| Crystal | Symmetry | System | Functional | Remark | Result |
|---|---|---|---|---|---|
| kyanite-type Al2GeO5 | - | substitutional Cl impurity at the O site, 2i, frac. coords. 0.05 0.29 0.06, growth conditions minimizing the defect's E_form | r2SCAN with HSE06 band edges | - | energy of defect formation with the Fermi level at the gap centre 2.62 eV |
| CaSn2O5 | P-1 | (0 0 1) facet, terminated by half a plane of Sn, with O beneath, from the bulk band edges | r2SCAN | - | E_vac − E_CBM 4.8 eV |
| Sc2Co3Ir | R-3m | (10-11) facet, terminated by half a plane of Co, with Sc beneath | r2SCAN | - | isotropic surface stress f (tensile positive) 3.3 N/m |
| Pd3B | Pnma | (0 0 1) facet, B-terminated, with Pd beneath | r2SCAN | - | vacuum work function 4.9 eV |
| BaCuSb | P6_3/mmc | (10-12) facet, CuSb-terminated, with 2 Ba beneath | r2SCAN+rVV10 | - | γ_surf 0.8 J m-2 |
| Y3WO7 | C222_1 | (0 0 1) facet, terminated by 2 O, with YW beneath, from the bulk band edges | r2SCAN+U | - | E_vac − E_CBM 3.1 eV |
| ZnO | - | Mo migration by the interstitial mechanism, wurtzite, charge +3, unpaired electrons: 3 | RPA+ on HSE06's orbitals | In r2SCAN a form with the displaced host atom further from the guest, or the host further rearranged, lies up to 0.2 eV below the lowest compact form; this method missed its lab check | barrier height for (0 0 1) in-plane migration 1.25 eV |
| Sr3AlAs3 | Cmce | substitutional Nd impurity at the Sr site, 16g position, fractional coordinates 0.18, 0.19, 0.87, growth environment where the defect forms most readily | r2SCAN+rVV10 with HSE06 band edges | further charges may be stable | formation energy in the +1 charge state with the Fermi level at the valence band maximum -0.33 eV; formation energy in the -1 charge state with the Fermi level at the valence band maximum 3.03 eV |
| SrNi2Rh3 | P6/mmm | (10-11) facet, SrRh2-terminated, with Ni beneath | r2SCAN | - | vacuum work function 3.6 eV |
| La4C5 | Pbam | vacancy-mediated La self-diffusion, path: the easiest | r2SCAN on a learned potential's paths | - | E_mig 1.10 eV |
| CuNbO3F | P-1 | (0 1 0) facet, O-terminated, with Cu beneath | r2SCAN | - | energy separation of unfilled surface states below the conduction-band bottom 0.54 eV; isotropic surface stress f (tensile positive) 1.1 N/m |
| LiMg2InSe4 | Pmn2_1 | Li-on-Mg antisite defect | DD-RSH-CAM | - | (+/-) defect level above the top of the valence band 1.03 eV; (+/-) defect level below the bottom of the conduction band 2.88 eV |